DFT results

1. reduced-density amorphous InGaZnO4 (ρ = 5.24 g cm⁻³), O atom (neighbours Ga at 1.83 Å (which has 4 O), In at 2.18 Å (5 O), In at 2.19 Å (5 O); 2.42 Å from the defect) at interstitial H (charge 0; as H on metal; nearest metals In at 2.3 Å, Ga at 3.1 Å, In at 3.1 Å, Zn at 3.2 Å and In at 3.2 Å): HSE06 on r²SCAN geometries (remark: a learned potential made the glass; this form is never the stable one in HSE06) site-projected s spin magnetisation (PAW sphere) 0.004 electrons, l = 1 projected spin population in the atom's PAW augmentation sphere 0.079 electrons